DFT results

Crystal & Space group & Method & Result & measured \\
\hline
Cu2BaTe2 & #62 & DFT-r2SCAN & mean electronic permittivity 10.50; mean static permittivity 16.1; mean polar phonon 16 meV; mean phonon 13 meV & - \\
ZrSr2O4 & #55 & DFT-r2SCAN & mean electronic permittivity 3.80; mean static permittivity 24.5; mean polar phonon 61 meV; mean phonon 37 meV & - \\
MgCd4O5 & I-4 & DFT-r2SCAN & mean electronic permittivity 5.23 & - \\
Bi2ZnCaSr & #36 & r²SCAN+rVV10 and r²SCAN & mean electronic permittivity 13.84 & - \\
La3Zn3Ge2SbO14 & P321 & DFT-r2SCAN & mean electronic permittivity 3.73 & - \\
Ag2GeTeS2 & Imm2 & r²SCAN+rVV10 and r²SCAN & mean electronic permittivity 9.27 & - \\
SrTiO3 & P4mm & DFT-r2SCAN & mean electronic permittivity 5.53 & SrTiO3 (Pm-3m): electronic permittivity = 6.1 (refractive index squared) \\
Ir2CaP2 & #154 & DFT-r2SCAN & mean electronic permittivity 29.02 & - \\